First-principles data

zb-ZnS(110) with 1 ML H2S (one per top Zn), a third of the H2S dissociated to SH + H, etch step *Zn + *SH + HCl(g) → *Zn-Cl + H2S(g) (HCl turning SH into H2S), 1.22 nm² cell by transition-state theory on HSE06-D3(BJ)//r2SCAN+rVV10 (remark: not checked against measurements; the reference surface relaxed to a lower form) -> log10 of the rate per empty site in s⁻¹ for gas-phase reactant at 1 Torr crossing the barrier at 25 °C 0.0, log10 of the rate per empty site in s⁻¹ for gas-phase reactant at 1 Torr crossing the barrier at 250 °C 0.9, log10 of the rate per empty site in s⁻¹ for gas-phase reactant at 1 Torr crossing the barrier at 600 °C 1.5, log10(k/s⁻¹) from the adsorbed state at 25 °C 3.8, log10(k/s⁻¹) from the adsorbed state at 250 °C 7.2, log10(k/s⁻¹) from the adsorbed state at 600 °C 9.0
α-cristobalite SiO2(101) with 4.9 single silanols per nm², etch step (*CH2)SiF3 + H2O(g) → *CH3 + SiF3(OH)(g) (H2O breaking the last Si-C back bond), 1.63 nm² cell by transition-state theory on HSE06-D3(BJ)//r2SCAN+rVV10 (remark: r2SCAN+rVV10 missed its lab check on barriers) -> log10 reaction rate (s⁻¹ per free site, from gas, 1 Torr, 25 °C) -23.3, log10 reaction rate (s⁻¹ per free site, from gas, 1 Torr, 250 °C) -12.8, log10 reaction rate (s⁻¹ per free site, from gas, 1 Torr, 600 °C) -7.0, log10(k/s⁻¹) for barrier crossing from the adsorbed state at 25 °C -21.9, log10(k/s⁻¹) for barrier crossing from the adsorbed state at 250 °C -7.8, log10(k/s⁻¹) for barrier crossing from the adsorbed state at 600 °C -0.3
Ge(100)-(2×1), with one H on each dimer atom, etch step (*Ge)2(*GeH)GeH + N2O(g) → (*Ge)2GeH-O-*GeH + N2(g) (N2O inserting O into the Ge-Ge dimer bond), 1.28 nm² cell by transition-state theory on RPBE//r2SCAN+rVV10 (remark: r2SCAN+rVV10 missed its lab check on barriers; a lower path may exist) -> log10 reaction rate (s⁻¹ per free site, from gas, 1 Torr, 25 °C) -28.2, log10 reaction rate (s⁻¹ per free site, from gas, 1 Torr, 250 °C) -14.8, log10 reaction rate (s⁻¹ per free site, from gas, 1 Torr, 600 °C) -7.6
GaAs (111)A (clean, 2x2 reconstruction), reaction PH3(g) → PH2* + H* (dissociative adsorption; PH2 goes to the Ga atom and H to the As atom) at two bonded surface atoms (bare Ga and bare As), 1.66 nm² cell by transition-state theory on RPBE//r2SCAN+rVV10 (remark: r2SCAN+rVV10 missed its lab check on barriers) -> base-10 logarithm of the per-site rate (s⁻¹, per free site) of barrier crossing from the gas at 1 Torr and 400 °C -6.6, base-10 logarithm of the per-site rate (s⁻¹, per free site) of barrier crossing from the gas at 1 Torr and 550 °C -4.9, base-10 logarithm of the per-site rate (s⁻¹, per free site) of barrier crossing from the gas at 1 Torr and 700 °C -3.7
β-Si3N4(0001) with a mixed termination of 6.0 NH and 6.0 F per nm², etch step (*N)SiF3 + H2O(g) → *NH + SiF3(OH)(g) (H2O breaking the last Si-N back bond; once the site has reacted with 2 HF), 1.50 nm² cell by transition-state theory on HSE06-D3(BJ)//r2SCAN+rVV10 with a CCSD(T) cluster correction (remark: r2SCAN+rVV10 missed its lab check on barriers) -> log10 reaction rate (s⁻¹ per free site, from gas, 1 Torr, 25 °C) -18.9, log10 reaction rate (s⁻¹ per free site, from gas, 1 Torr, 250 °C) -10.1, log10 reaction rate (s⁻¹ per free site, from gas, 1 Torr, 600 °C) -5.2, log10(k/s⁻¹) for barrier crossing from the adsorbed state at 25 °C -15.8, log10(k/s⁻¹) for barrier crossing from the adsorbed state at 250 °C -4.4, log10(k/s⁻¹) for barrier crossing from the adsorbed state at 600 °C 1.7
chlorinated α-Al2O3(0001) with surface densities of 5.1 nm⁻² terminal Cl and 5.1 nm⁻² bridging OH, reaction O-H* + SiH2Cl2 → O-SiH2Cl* + HCl (first ligand exchange), 1.37 nm² cell by transition-state theory on r2SCAN+rVV10 (remark: this method missed its lab check on barriers) -> log10 reaction rate (s⁻¹ per free site, from the gas, 1 Torr, 100 °C) -25.5, log10 reaction rate (s⁻¹ per free site, from the gas, 1 Torr, 200 °C) -20.1, log10 reaction rate (s⁻¹ per free site, from the gas, 1 Torr, 300 °C) -16.5, log10 reaction rate (s⁻¹ per free site, from the gas, 1 Torr, 400 °C) -14.0, log10(k/s⁻¹) from the adsorbed state at 100 °C -16.9, log10(k/s⁻¹) from the adsorbed state at 200 °C -10.9
pristine bixbyite Y2O3(111), etch step *Y + *OH + HCl(g) → *Y-Cl + H2O(g) (HCl turning OH into H2O; once the site has reacted with 1 HCl), 1.94 nm² cell by transition-state theory on rev-vdW-DF2//r2SCAN+rVV10 (remark: not checked against measurements) -> log10 reaction rate (s⁻¹ per free site, from gas, 1 Torr, 25 °C) -0.8, log10 reaction rate (s⁻¹ per free site, from gas, 1 Torr, 250 °C) 0.8, log10 reaction rate (s⁻¹ per free site, from gas, 1 Torr, 600 °C) 1.7, log10(k/s⁻¹) for barrier crossing from the adsorbed state at 25 °C 3.8, log10(k/s⁻¹) for barrier crossing from the adsorbed state at 250 °C 7.4, log10(k/s⁻¹) for barrier crossing from the adsorbed state at 600 °C 9.2
Si0.5Ge0.5(100)-(2×1):H (one H per dimer atom), etch step (*Ge)(*Si)(*SiH)GeH + H2O(g) → (*Ge)(*Si)GeH(OH) + *SiH2 (H2O breaking the Ge-Si dimer bond), at the Ge that starts bonded to H at 1.54, Si at 2.40, Si at 2.46 and Ge at 2.44 Å, whose 2.46 Å bond breaks, 1.22 nm² cell by transition-state theory on HSE06-D3(BJ)//r2SCAN+rVV10 with a ωB97M-V cluster correction (remark: r2SCAN+rVV10 missed its lab check on barriers; one random arrangement of the alloy) -> log10 reaction rate (s⁻¹ per free site, from gas, 1 Torr, 25 °C) -21.4, log10 reaction rate (s⁻¹ per free site, from gas, 1 Torr, 250 °C) -10.9, log10 reaction rate (s⁻¹ per free site, from gas, 1 Torr, 600 °C) -5.2, log10(k/s⁻¹) for barrier crossing from the adsorbed state at 25 °C -15.1, log10(k/s⁻¹) for barrier crossing from the adsorbed state at 250 °C -3.5
amorphous Si2N2O with 1.7 NH2, 3.4 OH and 3.4 NH per nm², etch step (*N)(*O)2SiF + HF(g) → (*N)(*O)SiF2 + *OH (HF breaking the Si-O back bond, with a neighbouring group of the surface as the proton's relay), at the Si that starts bonded to F at 1.59, O at 1.62, O at 1.62 and N at 1.70 Å, whose 1.62 Å bond breaks, 1.18 nm² cell by transition-state theory on RPBE//r2SCAN+rVV10 (remark: r2SCAN+rVV10 missed its lab check on barriers; its edge-sharing tetrahedra may be unusually reactive; one patch of a glass that a learned potential made; one site of one small amorphous model; the saddle may be that of another motion; the surface is metastable, as it has a lower form) -> log10 reaction rate (s⁻¹ per free site, from gas, 1 Torr, 250 °C) -12.3, log10 reaction rate (s⁻¹ per free site, from gas, 1 Torr, 600 °C) -6.2, log10(k/s⁻¹) for barrier crossing from the adsorbed state at 25 °C -21.1, log10(k/s⁻¹) for barrier crossing from the adsorbed state at 250 °C -6.4, log10(k/s⁻¹) for barrier crossing from the adsorbed state at 600 °C 1.4
otherwise clean AlAs(110) surface, reaction H2(g) + CH3* → H* + CH4(g) (exchange with a surface group; the molecule's H atom bonds to the surface group's C atom, and the rest of the molecule stays on the surface) at a surface Al atom, a neighbouring As bears H, 1.36 nm² cell by transition-state theory on RPBE//r2SCAN+rVV10 (remark: not checked against measurements) -> base-10 logarithm of the per-site rate (s⁻¹, per free site) of barrier crossing from the gas at 1 Torr and 400 °C -6.6, base-10 logarithm of the per-site rate (s⁻¹, per free site) of barrier crossing from the gas at 1 Torr and 550 °C -4.8, base-10 logarithm of the per-site rate (s⁻¹, per free site) of barrier crossing from the gas at 1 Torr and 700 °C -3.6
Si(100)-(2×1) with a monolayer of hydrogen (one H on every dimerized Si), reaction Si-H* + AlMeCl2 → Si-AlCl2* + CH4 (ligand exchange on a hydrogen-ended surface), 1.18 nm² cell by transition-state theory on rev-vdW-DF2//r2SCAN+rVV10 (remark: not checked against measurements) -> log10 reaction rate (s⁻¹ per free site, from the gas, 1 Torr, 100 °C) -8.0, log10 reaction rate (s⁻¹ per free site, from the gas, 1 Torr, 200 °C) -6.1, log10 reaction rate (s⁻¹ per free site, from the gas, 1 Torr, 300 °C) -4.8, log10 reaction rate (s⁻¹ per free site, from the gas, 1 Torr, 400 °C) -3.9, log10(k/s⁻¹) from the adsorbed state at 100 °C -4.7, log10(k/s⁻¹) from the adsorbed state at 200 °C -1.1
LiF(100), ligand transfer F* + SiFCl3 → Cl* + SiF2Cl2, which hands Cl to a top Li atom (originally bonded to 5 F), 1.18 nm² cell by transition-state theory on HSE06-D3(BJ)//r2SCAN+rVV10 (remark: r2SCAN+rVV10 missed its lab check on barriers; a lower path may exist; the saddle may be that of another motion) -> log10 of the rate per empty site in s⁻¹ for gas-phase reactant at 1 Torr crossing the barrier at 150 °C -2.7, log10 of the rate per empty site in s⁻¹ for gas-phase reactant at 1 Torr crossing the barrier at 250 °C -2.1, log10 of the rate per empty site in s⁻¹ for gas-phase reactant at 1 Torr crossing the barrier at 350 °C -1.6, log10(k/s⁻¹) from the adsorbed state at 150 °C 2.1, log10(k/s⁻¹) from the adsorbed state at 250 °C 3.9, log10(k/s⁻¹) from the adsorbed state at 350 °C 5.2
MgCl2(10-14), ligand transfer Cl* + CH3COOH → CH3COO* + HCl, which hands CH3COO to a top Mg atom (originally bonded to 5 Cl), 1.56 nm² cell by transition-state theory on r2SCAN+rVV10 (remark: this method missed its lab check on barriers; the products lie above the transition state) -> log10 of the rate per empty site in s⁻¹ for gas-phase reactant at 1 Torr crossing the barrier at 250 °C 4.7, log10 of the rate per empty site in s⁻¹ for gas-phase reactant at 1 Torr crossing the barrier at 350 °C 4.1, log10(k/s⁻¹) from the adsorbed state at 150 °C 4.4, log10(k/s⁻¹) from the adsorbed state at 250 °C 6.0, log10(k/s⁻¹) from the adsorbed state at 350 °C 7.1
unmodified anatase TiO2(101), etch step NF3(g) → F (on 1 Ti) + F (on 2 Ti) + NF (on 1 O), which frees NOF, with the surface's Ti-O and Ti-O parted (NF3 breaking its N-F bond), 1.16 nm² cell by transition-state theory on r2SCAN+rVV10 (remark: not checked against measurements) -> log10 of the rate per empty site in s⁻¹ for gas-phase reactant at 1 Torr crossing the barrier at 25 °C -2.0, log10 of the rate per empty site in s⁻¹ for gas-phase reactant at 1 Torr crossing the barrier at 250 °C -0.4, log10 of the rate per empty site in s⁻¹ for gas-phase reactant at 1 Torr crossing the barrier at 600 °C 0.6, log10(k/s⁻¹) from the adsorbed state at 25 °C 2.4, log10(k/s⁻¹) from the adsorbed state at 250 °C 6.6, log10(k/s⁻¹) from the adsorbed state at 600 °C 9.0
diamond(100)-(2×1), with one H on each dimer atom, etch step (*C)2(*CH)CH + H2O(g) → (*C)(*CH)CH(OH) + *CH (H2O breaking the C-C back bond), 1.01 nm² cell by transition-state theory on RPBE//r2SCAN+rVV10 (remark: r2SCAN+rVV10 missed its lab check on barriers) -> log10 reaction rate (s⁻¹ per free site, from gas, 1 Torr, 25 °C) -87.2, log10 reaction rate (s⁻¹ per free site, from gas, 1 Torr, 250 °C) -48.4, log10 reaction rate (s⁻¹ per free site, from gas, 1 Torr, 600 °C) -27.6
hydroxylated m-HfO2(001) (7.6 bridging OH nm⁻²), reaction O-AlMe(OiPr)* + H2O → O-Al(OH)(OiPr)* + CH4 (co-reactant's ligand exchange; following O-H* + AlMe2(OiPr) → O-AlMe(OiPr)* + CH4; the grafted Al is bonded to two O and one OH of the surface), 1.06 nm² cell by transition-state theory on r2SCAN+rVV10 (remark: this method missed its lab check on barriers; the barrier may be largely the molecule's release from another site) -> log10 reaction rate (s⁻¹ per free site, from the gas, 1 Torr, 300 °C) 2.9, log10 reaction rate (s⁻¹ per free site, from the gas, 1 Torr, 400 °C) 2.9, log10(k/s⁻¹) from the adsorbed state at 100 °C -0.4, log10(k/s⁻¹) from the adsorbed state at 200 °C 2.6, log10(k/s⁻¹) from the adsorbed state at 300 °C 4.5, log10(k/s⁻¹) from the adsorbed state at 400 °C 5.8
2×2-reconstructed AlN(0001) surface with N adatoms and H coverage, reaction GeH4(g) + H* → GeH3* + H2(g) (exchange with a surface group; the molecule's H atom bonds to the surface group's H atom, and the rest of the molecule stays on the surface) at a surface N adatom, 1.00 nm² cell by transition-state theory on HSE06-D3(BJ)//r2SCAN+rVV10 (remark: not checked against measurements) -> base-10 logarithm of the per-site rate (s⁻¹, per free site) of barrier crossing from the gas at 1 Torr and 1100 °C -6.0, base-10 logarithm of the per-site rate (s⁻¹, per free site) of barrier crossing from the gas at 1 Torr and 1350 °C -4.5, base-10 logarithm of the per-site rate (s⁻¹, per free site) of barrier crossing from the gas at 1 Torr and 1600 °C -3.4
amorphous AlOF, ligand transfer F* + GeCl4 → Cl* + GeFCl3, which hands Cl to a top Al atom (originally bonded to 4 F and 2 O), 1.39 nm² cell by transition-state theory on RPBE//r2SCAN+rVV10 (remark: r2SCAN+rVV10 missed its lab check on barriers; one site of one small amorphous model; the starting site has a lower form) -> log10 of the rate per empty site in s⁻¹ for gas-phase reactant at 1 Torr crossing the barrier at 150 °C -21.7, log10 of the rate per empty site in s⁻¹ for gas-phase reactant at 1 Torr crossing the barrier at 250 °C -17.4, log10 of the rate per empty site in s⁻¹ for gas-phase reactant at 1 Torr crossing the barrier at 350 °C -14.5
amorphous InGaZnO4 with 6.9 OH per nm², reaction OH* + aniline → NHPh* + H2O (surface group's replacement), 1.16 nm² cell by transition-state theory on RPBE//r2SCAN+rVV10 (remark: not checked against measurements; a higher saddle may lie on the way; one patch of a glass that a learned potential made; the barrier may be largely the molecule's release from another site; the products lie above the transition state; this method's largest rise lies between other states) -> log10 reaction rate (s⁻¹ per free site, from the gas, 1 Torr, 200 °C) -4.7, log10 reaction rate (s⁻¹ per free site, from the gas, 1 Torr, 300 °C) -3.9, log10 reaction rate (s⁻¹ per free site, from the gas, 1 Torr, 400 °C) -3.3
amorphous form of HfOF2, ligand transfer F* + BCl3 → Cl* + BFCl2, which hands Cl to a top Hf atom (originally bonded to 6 F), 1.39 nm² cell by transition-state theory on HSE06-D3(BJ)//r2SCAN+rVV10 (remark: r2SCAN+rVV10 missed its lab check on barriers; a lower path may exist; one site of one small amorphous model; the barrier may be largely the molecule's release from another site) -> log10 of the rate per empty site in s⁻¹ for gas-phase reactant at 1 Torr crossing the barrier at 150 °C 1.5, log10 of the rate per empty site in s⁻¹ for gas-phase reactant at 1 Torr crossing the barrier at 250 °C 1.4, log10 of the rate per empty site in s⁻¹ for gas-phase reactant at 1 Torr crossing the barrier at 350 °C 1.4, log10(k/s⁻¹) from the adsorbed state at 150 °C 5.7, log10(k/s⁻¹) from the adsorbed state at 250 °C 7.0, log10(k/s⁻¹) from the adsorbed state at 350 °C 8.0
InF3(01-12), ligand transfer F* + SiCl3(CH3) → Cl* + SiFCl2(CH3), which hands Cl to a top In atom (originally bonded to 6 F), 1.17 nm² cell by transition-state theory on r2SCAN+rVV10 (remark: this method missed its lab check on barriers) -> log10 of the rate per empty site in s⁻¹ for gas-phase reactant at 1 Torr crossing the barrier at 150 °C 2.8, log10 of the rate per empty site in s⁻¹ for gas-phase reactant at 1 Torr crossing the barrier at 250 °C 2.5, log10 of the rate per empty site in s⁻¹ for gas-phase reactant at 1 Torr crossing the barrier at 350 °C 2.3, log10(k/s⁻¹) from the adsorbed state at 150 °C 8.7, log10(k/s⁻¹) from the adsorbed state at 250 °C 9.5, log10(k/s⁻¹) from the adsorbed state at 350 °C 10.0
hydroxyl-covered β-Ga2O3(010) surface bearing 5.8 terminal and 5.8 bridging OH groups nm⁻², reaction O-H* + GaI3 → O-GaI2* + HI (first ligand exchange), 1.37 nm² cell by transition-state theory on r2SCAN+rVV10 (remark: this method missed its lab check on barriers; a lower path may exist) -> base-10 logarithm of the per-site rate (s⁻¹, per free site) of barrier crossing from the gas at 1 Torr and 400 °C 1.8, log10(k/s⁻¹) from the adsorbed state at 100 °C -6.5, log10(k/s⁻¹) from the adsorbed state at 200 °C -2.5, log10(k/s⁻¹) from the adsorbed state at 300 °C 0.1, log10(k/s⁻¹) from the adsorbed state at 400 °C 2.0